At the mTASK level, a (110) slab of Zr$_{3}$Ti$_{2}$Ag intermetallic (P4/mmm, no. 123) (8.7 Å film) shows an E$_{vac}$ − E$_{F}$ of 3.33 eV.